compound; symmetry; system; functional; remark; result
Al5W; P6_322; (11-20) single crystal, in-plane transport perpendicular to [1-100], fully diffuse surface scattering (p = 0); r2SCAN + a Boltzmann size-effect model; "not checked against measurements; its bulk resistivity comes from a calculation that missed its lab check"; "resistivity at 295 K for a film thickness of 5 nm 45.3 uOhm cm; resistivity at 295 K for a film thickness of 10 nm 30.5 uOhm cm; resistivity at 295 K for a film thickness of 20 nm 22.0 uOhm cm"
Ta3AlC2 MAX phase; -; orientation-averaged, single crystal, diffuse surface scattering (p = 0); PBEsol + a Boltzmann size-effect model; "not checked against measurements; its bulk resistivity comes from a calculation that missed its lab check"; "resistivity at 295 K for a film thickness of 5 nm 84.9 uOhm cm; resistivity at 295 K for a film thickness of 10 nm 57.6 uOhm cm; resistivity at 295 K for a film thickness of 20 nm 42.1 uOhm cm; resistivity at 295 K for a film thickness of 50 nm 31.7 uOhm cm"
Rh2Si; Pnma; (001) single crystal, in-plane transport perpendicular to [010], fully diffuse surface scattering (p = 0); r2SCAN + a Boltzmann size-effect model; "not checked against measurements; its bulk resistivity comes from a calculation that missed its lab check"; "resistivity at 295 K for a film thickness of 5 nm 74.5 uOhm cm; resistivity at 295 K for a film thickness of 10 nm 67.3 uOhm cm; resistivity at 295 K for a film thickness of 20 nm 63.6 uOhm cm"
V3B2; P4/mbm; (001) top surface, current along [100], single crystal with fully diffuse surfaces; r2SCAN + a Boltzmann size-effect model; "not checked against measurements; its bulk resistivity comes from a calculation that missed its lab check"; "resistivity at 295 K for a film thickness of 5 nm 40.7 uOhm cm; resistivity at 295 K for a film thickness of 10 nm 26.5 uOhm cm; resistivity at 295 K for a film thickness of 20 nm 18.9 uOhm cm"
B2 ScCu; -; orientation-averaged, single crystal, diffuse surface scattering (p = 0); RPBE + a Boltzmann size-effect model; "not checked against measurements; its bulk resistivity comes from a calculation that missed its lab check"; "resistivity at 295 K for a film thickness of 5 nm 29.5 uOhm cm; resistivity at 295 K for a film thickness of 10 nm 24.1 uOhm cm; resistivity at 295 K for a film thickness of 20 nm 21.5 uOhm cm; resistivity at 295 K for a film thickness of 50 nm 20.1 uOhm cm"
YNi2Si2; I4/mmm; (110) single crystal, in-plane transport perpendicular to [1-11], fully diffuse surface scattering (p = 0); r2SCAN + a Boltzmann size-effect model; "not checked against measurements; its bulk resistivity comes from a calculation that missed its lab check"; "resistivity at 295 K for a film thickness of 5 nm 27.5 uOhm cm; resistivity at 295 K for a film thickness of 10 nm 23.1 uOhm cm; resistivity at 295 K for a film thickness of 20 nm 20.7 uOhm cm"
D022 TaPd3; I4/mmm; (001) top surface, current along [100], single crystal with fully diffuse surfaces; r2SCAN + a Boltzmann size-effect model; "not checked against measurements; its bulk resistivity comes from a calculation that missed its lab check"; "resistivity at 295 K for a film thickness of 5 nm 20.2 uOhm cm; resistivity at 295 K for a film thickness of 10 nm 15.1 uOhm cm; resistivity at 295 K for a film thickness of 20 nm 12.1 uOhm cm"
B2 RhZn; -; monocrystalline with (001) top facet, current flow along [100], zero surface specularity; r2SCAN + a Boltzmann size-effect model; "not checked against measurements; its bulk resistivity comes from a calculation that missed its lab check"; "resistivity at 295 K for a film thickness of 5 nm 13.0 uOhm cm; resistivity at 295 K for a film thickness of 10 nm 9.01 uOhm cm; resistivity at 295 K for a film thickness of 20 nm 6.75 uOhm cm"
TiAl3-type HfGa3; -; orientation-averaged, single crystal, diffuse surface scattering (p = 0); RPBE + a Boltzmann size-effect model; "not checked against measurements; its bulk resistivity comes from a calculation that missed its lab check"; "resistivity at 295 K for a film thickness of 5 nm 27.0 uOhm cm; resistivity at 295 K for a film thickness of 10 nm 20.1 uOhm cm; resistivity at 295 K for a film thickness of 20 nm 16.4 uOhm cm; resistivity at 295 K for a film thickness of 50 nm 14.2 uOhm cm"
Ti2AlN; P63/mmc; (10-11) top surface, current in that plane and perpendicular to [-12-10], single crystal with fully diffuse surfaces; r2SCAN + a Boltzmann size-effect model; "not checked against measurements; its bulk resistivity comes from a calculation that missed its lab check"; "resistivity at 295 K for a film thickness of 5 nm 35.5 uOhm cm; resistivity at 295 K for a film thickness of 10 nm 29.7 uOhm cm; resistivity at 295 K for a film thickness of 20 nm 26.6 uOhm cm"
purple plague (AuAl2); Fm-3m; (111) top surface, current in that plane and perpendicular to [10-1], single crystal with fully diffuse surfaces; r2SCAN + a Boltzmann size-effect model; "not checked against measurements; its bulk resistivity comes from a calculation that missed its lab check"; "resistivity at 295 K for a film thickness of 5 nm 17.8 uOhm cm; resistivity at 295 K for a film thickness of 10 nm 11.8 uOhm cm; resistivity at 295 K for a film thickness of 20 nm 8.71 uOhm cm"
Al4Ca; I4/mmm; averaged over orientations, single crystal with fully diffuse surfaces; RPBE + a Boltzmann size-effect model; "not checked against measurements; its bulk resistivity comes from a calculation that missed its lab check"; "resistivity at 295 K for a film thickness of 5 nm 55.6 uOhm cm; resistivity at 295 K for a film thickness of 10 nm 43.7 uOhm cm; resistivity at 295 K for a film thickness of 20 nm 37.4 uOhm cm; resistivity at 295 K for a film thickness of 50 nm 33.7 uOhm cm"
TiRh3; Pm-3m; monocrystalline with (111) top facet, current flow along [10-1], zero surface specularity; r2SCAN + a Boltzmann size-effect model; "not checked against measurements; its bulk resistivity comes from a calculation that missed its lab check"; "resistivity at 295 K for a film thickness of 5 nm 19.7 uOhm cm; resistivity at 295 K for a film thickness of 10 nm 15.8 uOhm cm; resistivity at 295 K for a film thickness of 20 nm 13.8 uOhm cm"
Nb2B3; Cmcm; monocrystalline with (101) top facet, current flow along [10-1], zero surface specularity; r2SCAN + a Boltzmann size-effect model; "not checked against measurements; its bulk resistivity comes from a calculation that missed its lab check"; "resistivity at 295 K for a film thickness of 5 nm 17.9 uOhm cm; resistivity at 295 K for a film thickness of 10 nm 14.2 uOhm cm; resistivity at 295 K for a film thickness of 20 nm 12.2 uOhm cm"
CaPt5; P6/mmm; monocrystalline with (11-20) top facet, current flow along [0001], zero surface specularity; r2SCAN + a Boltzmann size-effect model; "not checked against measurements; its bulk resistivity comes from a calculation that missed its lab check"; "resistivity at 295 K for a film thickness of 5 nm 17.4 uOhm cm; resistivity at 295 K for a film thickness of 10 nm 15.6 uOhm cm; resistivity at 295 K for a film thickness of 20 nm 14.5 uOhm cm"
6R-calcium disilicide; R-3m; (10-11) single crystal, in-plane transport perpendicular to [-12-10], fully diffuse surface scattering (p = 0); r2SCAN + a Boltzmann size-effect model; "not checked against measurements; its bulk resistivity comes from a calculation that missed its lab check"; "resistivity at 295 K for a film thickness of 5 nm 74.6 uOhm cm; resistivity at 295 K for a film thickness of 10 nm 51.7 uOhm cm; resistivity at 295 K for a film thickness of 20 nm 39.3 uOhm cm"
211 MAX phase Nb2AlC; -; orientation-averaged, single crystal, diffuse surface scattering (p = 0); r2SCAN + a Boltzmann size-effect model; "not checked against measurements; its bulk resistivity comes from a calculation that missed its lab check"; "resistivity at 295 K for a film thickness of 5 nm 50.3 uOhm cm; resistivity at 295 K for a film thickness of 10 nm 39.0 uOhm cm; resistivity at 295 K for a film thickness of 20 nm 33.1 uOhm cm; resistivity at 295 K for a film thickness of 50 nm 29.6 uOhm cm"
AlB2-type magnesium diboride; -; orientation-averaged, single crystal, diffuse surface scattering (p = 0); RPBE + a Boltzmann size-effect model; "not checked against measurements; its bulk resistivity comes from a calculation that missed its lab check"; "resistivity at 295 K for a film thickness of 5 nm 15.7 uOhm cm; resistivity at 295 K for a film thickness of 10 nm 11.4 uOhm cm; resistivity at 295 K for a film thickness of 20 nm 9.04 uOhm cm; resistivity at 295 K for a film thickness of 50 nm 7.49 uOhm cm"
alpha-NbPd3; -; monocrystalline with (100) top facet, current flow along [010], zero surface specularity; r2SCAN + a Boltzmann size-effect model; "not checked against measurements; its bulk resistivity comes from a calculation that missed its lab check"; "resistivity at 295 K for a film thickness of 5 nm 20.1 uOhm cm; resistivity at 295 K for a film thickness of 10 nm 16.1 uOhm cm; resistivity at 295 K for a film thickness of 20 nm 13.7 uOhm cm"
η2-CuAl; -; orientation-averaged, single crystal, diffuse surface scattering (p = 0); r2SCAN + a Boltzmann size-effect model; "not checked against measurements; its bulk resistivity comes from a calculation that missed its lab check"; "resistivity at 295 K for a film thickness of 5 nm 15.9 uOhm cm; resistivity at 295 K for a film thickness of 10 nm 10.8 uOhm cm; resistivity at 295 K for a film thickness of 20 nm 7.92 uOhm cm; resistivity at 295 K for a film thickness of 50 nm 6.02 uOhm cm"
Li2AgAl; F-43m; orientation-averaged, single crystal, diffuse surface scattering (p = 0); r2SCAN + a Boltzmann size-effect model; "not checked against measurements; its bulk resistivity comes from a calculation that missed its lab check"; "resistivity at 295 K for a film thickness of 5 nm 14.7 uOhm cm; resistivity at 295 K for a film thickness of 10 nm 10.8 uOhm cm; resistivity at 295 K for a film thickness of 20 nm 8.68 uOhm cm; resistivity at 295 K for a film thickness of 50 nm 7.38 uOhm cm"
zirconium disilicide; Cmcm; monocrystalline with (001) top facet, current flow along [100], zero surface specularity; r2SCAN + a Boltzmann size-effect model; "not checked against measurements; its bulk resistivity comes from a calculation that missed its lab check"; "resistivity at 295 K for a film thickness of 5 nm 42.4 uOhm cm; resistivity at 295 K for a film thickness of 10 nm 29.5 uOhm cm; resistivity at 295 K for a film thickness of 20 nm 22.0 uOhm cm"
L12 ScIr3; -; (001) single crystal, in-plane transport perpendicular to [100], fully diffuse surface scattering (p = 0); r2SCAN + a Boltzmann size-effect model; "not checked against measurements; its bulk resistivity comes from a calculation that missed its lab check"; "resistivity at 295 K for a film thickness of 5 nm 29.1 uOhm cm; resistivity at 295 K for a film thickness of 10 nm 25.1 uOhm cm; resistivity at 295 K for a film thickness of 20 nm 23.1 uOhm cm"
α-titanium; P6_3/mmc; monocrystalline with (0001) top facet, current flow along [11-20], zero surface specularity; PBEsol + a Boltzmann size-effect model; the lattice has imaginary phonons at 295 K in one or more functionals; "resistivity at 295 K for a film thickness of 5 nm 61.8 uOhm cm; resistivity at 295 K for a film thickness of 10 nm 55.0 uOhm cm; resistivity at 295 K for a film thickness of 20 nm 51.8 uOhm cm"
Ag2ScAl; Fm-3m; orientation-averaged, single crystal, diffuse surface scattering (p = 0); r2SCAN with spin–orbit coupling + a Boltzmann size-effect model; "not checked against measurements; its bulk resistivity comes from a calculation that missed its lab check"; "resistivity at 295 K for a film thickness of 5 nm 32.3 uOhm cm; resistivity at 295 K for a film thickness of 10 nm 25.0 uOhm cm; resistivity at 295 K for a film thickness of 20 nm 21.1 uOhm cm; resistivity at 295 K for a film thickness of 50 nm 19.0 uOhm cm"
rock salt tin monophosphide; Fm-3m; orientation-averaged, single crystal, diffuse surface scattering (p = 0); r2SCAN + a Boltzmann size-effect model; "not checked against measurements; its bulk resistivity comes from a calculation that missed its lab check"; "resistivity at 295 K for a film thickness of 5 nm 18.7 uOhm cm; resistivity at 295 K for a film thickness of 10 nm 13.8 uOhm cm; resistivity at 295 K for a film thickness of 20 nm 11.3 uOhm cm; resistivity at 295 K for a film thickness of 50 nm 9.90 uOhm cm"
B19 MoIr; Pmma; (001) top surface, current in that plane and perpendicular to [010], single crystal with fully diffuse surfaces; r2SCAN + a Boltzmann size-effect model; "not checked against measurements; its bulk resistivity comes from a calculation that missed its lab check; the phonons aren't converged"; "resistivity at 295 K for a film thickness of 5 nm 17.0 uOhm cm; resistivity at 295 K for a film thickness of 10 nm 14.3 uOhm cm; resistivity at 295 K for a film thickness of 20 nm 12.7 uOhm cm"
Ca2MgPt2; Immm; (010) top surface, current in that plane and perpendicular to [100], single crystal with fully diffuse surfaces; r2SCAN + a Boltzmann size-effect model; "not checked against measurements; its bulk resistivity comes from a calculation that missed its lab check"; "resistivity at 295 K for a film thickness of 5 nm 29.4 uOhm cm; resistivity at 295 K for a film thickness of 10 nm 20.8 uOhm cm; resistivity at 295 K for a film thickness of 20 nm 16.3 uOhm cm"
NiZnSb; F-43m; orientation-averaged, single crystal, diffuse surface scattering (p = 0); RPBE + a Boltzmann size-effect model; "not checked against measurements; its bulk resistivity comes from a calculation that missed its lab check"; "resistivity at 295 K for a film thickness of 5 nm 20.2 uOhm cm; resistivity at 295 K for a film thickness of 10 nm 15.3 uOhm cm; resistivity at 295 K for a film thickness of 20 nm 12.7 uOhm cm; resistivity at 295 K for a film thickness of 50 nm 11.1 uOhm cm"
Ni2ScAl; Fm-3m; (110) top surface, current along [1-10], single crystal with fully diffuse surfaces; r2SCAN + a Boltzmann size-effect model; "not checked against measurements; its bulk resistivity comes from a calculation that missed its lab check"; "resistivity at 295 K for a film thickness of 5 nm 31.1 uOhm cm; resistivity at 295 K for a film thickness of 10 nm 21.9 uOhm cm; resistivity at 295 K for a film thickness of 20 nm 17.3 uOhm cm"
Ni2In3; P-3m1; monocrystalline with (10-10) top facet, current flow along [-12-10], zero surface specularity; r2SCAN + a Boltzmann size-effect model; "not checked against measurements; its bulk resistivity comes from a calculation that missed its lab check"; "resistivity at 295 K for a film thickness of 5 nm 20.2 uOhm cm; resistivity at 295 K for a film thickness of 10 nm 13.7 uOhm cm; resistivity at 295 K for a film thickness of 20 nm 10.1 uOhm cm"
Al3Ir; P6_3/mmc; monocrystalline with (10-10) top facet, current flow along [-12-10], zero surface specularity; r2SCAN + a Boltzmann size-effect model; "not checked against measurements; its bulk resistivity comes from a calculation that missed its lab check; the lattice has imaginary phonons at 295 K in one or more functionals"; "resistivity at 295 K for a film thickness of 5 nm 62.6 uOhm cm; resistivity at 295 K for a film thickness of 10 nm 46.4 uOhm cm; resistivity at 295 K for a film thickness of 20 nm 36.2 uOhm cm"